Calculated properties

compound & space group & system & functional & remark & work function [eV] \\
\hline
YNiGe2 (001) surface & #63 & slab thickness = 8.3 Å & optPBE-vdW & - & 4.22 \\
LaPdAuGe2 (100) surface & #129 & slab thickness = 6.6 Å & DFT (r2SCAN) & - & 4.09 \\
MgY2Ag & - & (110) film, about 10 Å thick & DFT (PBEsol) & - & 3.61 \\
ordered NbAs0.5P0.5 (010) surface & #44 & slab thickness = 10.2 Å & DFT (PBEsol) & - & 4.66 \\
Y3Ni2Si2 (010) surface & #71 & slab thickness = 6.1 Å & DFT-LDA & - & 3.83 \\
V2Sn (110) surface & #139 & slab thickness = 11.4 Å & DFT-LDA & - & 4.50 \\
MoRu2Co (11-20) surface & #187 & slab thickness = 8.1 Å & hybrid DFT (HSE06) & - & 4.04 \\
AuZn4Ga (110) surface & #123 & slab thickness = 4.8 Å & mTASK & doubtful & 4.05 \\
MgCu2Zn4 (0001) surface & #166 & slab thickness = 12.4 Å & BEEF-vdW & - & 4.12 \\
UBiTe (100) surface & #129 & slab thickness = 8.7 Å & hybrid DFT (HSE06) & - & 4.17 \\
Ir5RhAl6 (010) surface & #65 & slab thickness = 12.7 Å & HISS & - & 5.26 \\
MoPt3Ni3 (0001) surface & #176 & slab thickness = 4.3 Å & hybrid DFT (HSE06) & - & 5.18 \\
HfTi3C2N2 (11-20) surface & #160 & slab thickness = 7.7 Å & TM & - & 3.44 \\
TiCuSb (001) surface & #139 & slab thickness = 20.1 Å & DFT (PBEsol) & - & 3.72 \\
TiTaMoCo (110) surface & #216 & slab thickness = 6.5 Å & DFT (r2SCAN) & - & 4.57 \\
Ta2Al3 & Fdd2 & (100) surface, 9.1 Å film & r2SCAN+SOC & - & 4.27 \\
Mg4Sn3 (100) surface & #71 & slab thickness = 8.1 Å & HSEsol & - & 3.61 \\
Nb2VMo (110) surface & #225 & slab thickness = 8.9 Å & BLYP & - & 3.65 \\
MgScNi & Cmcm & (001) surface, 7.5 Å film & DFT (PBEsol) & - & 3.68 \\
La4SbSe2S (110) surface & #74 & slab thickness = 9.1 Å & DFT (r2SCAN) & - & 2.59 \\
Sc4InC2S (11-20) surface & #187 & slab thickness = 6.7 Å & DFT (r2SCAN) & - & 3.10 \\
YFeGe2 (11-20) surface & #166 & slab thickness = 6.0 Å & hybrid DFT (HSE06) & not the ground state; doubtful & 4.00 \\
Ca5Ag4Zn (110) surface & #123 & slab thickness = 7.8 Å & DFT (r2SCAN) & - & 2.96 \\
CoAgCu5 (11-20) surface & #160 & slab thickness = 6.5 Å & DFT (PBEsol) & - & 4.46 \\
Sc2PtPd & - & (110) film, about 9 Å thick, with Ru for the outermost Pd & DFT (r2SCAN) & - & 3.92 \\
MoCoGe & - & (001) thin film, thickness ≈ 14 Å, indices referred to the ordered cell, Ta substituted for the outermost Mo & DFT (PBEsol) & - & 4.38 \\
Ga4TeSeS2 & - & Se-site Br (BrSe) in a sheet, 1 out of 4 & DFT (r2SCAN) & doubtful & 3.57 \\
NbPd & - & (100) thin film, thickness ≈ 9 Å, indices referred to the ordered cell, Ta substituted for the outermost Nb & DFT (PBEsol) & - & 4.63 \\
Nb2VC2 (001) surface & #12 & slab thickness = 22.1 Å & HISS & - & 2.95 \\
HfZrMoZn & F-43m & (110) surface, 9.3 Å film & DFT (r2SCAN) & - & 4.19 \\
orthorhombic ruthenium diboride (100) surface & - & slab thickness = 7.1 Å & DFT (r2SCAN) & - & 4.91 \\
Sc2BiSe (10-10) surface & #166 & slab thickness = 6.9 Å & r2SCAN+D3(BJ) & - & 3.96 \\